Calculated properties

Pt2Ni in I4/mmm, (001) surface, 5.5 Å film / HSEsol (remark: doubtful: the cells may be in different spin or electronic states, so their differences needn't come from the stated change) / net magnetization: 0.63 μB per atom
CrTlO2Cl2 in Pmm2, No. 25, 2D sheet, 1 layer / rVV10 / net magnetization: 0.50 μB per atom
CrScAs2 in R-3m, No. 166, (11-20) surface plane, 7.5 Å film / PBEsol / net magnetization: 0.74 μB per atom
W2CoRuCu3Ni in C2/m / HSEsol / net magnetization: 0.51 μB per atom
Al5NiCoRu3 in P4mm, No. 99, (110) surface plane, 4.2 Å film / r²SCAN / net magnetization: 0.20 μB per atom
AlPt3Fe2 in Cmmm, No. 65, (010) surface plane, 17.5 Å film / vdW-DF-C09 / net magnetization: 1.09 μB per atom
FeLiCl4 in I-4, No. 82, (100) surface plane, 5.6 Å film / HSE06 / net magnetization: 0.83 μB per atom
CoFe4Mn in P3m1, No. 156, (11-20) surface plane, 7.3 Å film / GAM / net magnetization: 2.65 μB per atom